BrHNiS [Pmn21] / r²SCAN+rVV10 / crystal density: 4.52 g/cm^3 / energy relative to competing phases: -8 meV per atom / E_coh per atom: 3.41 eV atom⁻¹
HgSe [P-3m1] / r²SCAN+D4 / crystal density: 8.23 g/cm^3 / energy relative to competing phases: 115 meV per atom / density of states at the Fermi energy: 0.03 per eV per atom [measured: HgSe (cubic, F-43m): density 8.21 g/cm³ (298 K)]
Cr2Nb16O14TiV [P4/mmm] / r2SCAN (remark: the magnetic order is undecided) / net spin moment: 0.00 μ_B/atom
GeMn3Si2Ti3 [P-62m] / r2SCAN / net spin moment: 0.84 μ_B/atom
SrYO2 [P-1] / r2SCAN / crystal density: 4.35 g/cm^3 / energy relative to competing phases: 71 meV per atom / E_coh per atom: 6.00 eV atom⁻¹ / density of states at the Fermi energy: 0.14 per eV per atom
anatase-type zirconium dioxide / r²SCAN+U / E_form: -3.79 eV atom⁻¹ [measured: ZrO2 (monoclinic, P21/c): formation enthalpy -1080 kJ/mol (298 K)]
B3Ga2 [P-3] / r2SCAN / net spin moment: 0.00 μ_B/atom
InSeTeY [R3m] / rev-vdW-DF2 / E_form: -1.17 eV atom⁻¹
O6RhSc3 [R-3], (11-20) surface plane / r²SCAN+rVV10 (remark: may be polar) / surface energy per unit area: 1.96 J m⁻²
BaGe2HgO6 [P42/n] / r2SCAN / E_form: -1.79 eV atom⁻¹
Al2B2Cu [P4/mbm] / PBEsol / net spin moment: 0.00 μ_B/atom
Ga2Se (gallium(I) selenide) [P-3] / r²SCAN+rVV10 / E_form: -0.39 eV atom⁻¹
FePt2Cu [P4/mmm] / r2SCAN / volume per atom: 13.7 Å³ per atom
TcTi [Pm-3m] / r2SCAN / shear modulus G: 72.8 GPa / modulus of elasticity: 196 GPa
NbCo2As3 [Pmn21] / r²SCAN+rVV10 (remark: the magnetic order is undecided) / net spin moment: 0.09 μ_B/atom
F7PdScZn [Pmmm] / r2SCAN / volume per atom: 14.2 Å³ per atom
BNa5O4 [I222] / HSE06 / theoretical smallest direct gap: 3.96 eV
La2Co3O7 [P21] / r2SCAN / shear modulus G: 39 GPa / modulus of elasticity: 106 GPa
BaK5Nb6O18 [P4/mmm], (001) surface plane / r2SCAN / surface energy per unit area: 0.76 J m⁻²
Cu5O4Ru [P21/m] / r2SCAN / volume per atom: 11.8 Å³ per atom
Cl7CoFeHo [C2] / r²SCAN+U+rVV10 / E_form: -1.72 eV atom⁻¹
Fe9GaLu2 [P-6m2] / r2SCAN / maximum atomic magnetic moment μ_max: 2.73 Bohr magnetons / magnetization: 1.41 T / unsigned degree of spin polarisation at EF: 26 % / ferromagnetic stabilization energy relative to the lowest competing magnetic order: 36 meV per magnetic atom
Ga2MgO6Ti [Pna21] / r2SCAN / E_form: -2.66 eV atom⁻¹
Br2Cs3FFeI3 [Pc] / HSE06 / volume per atom: 42.0 Å³ per atom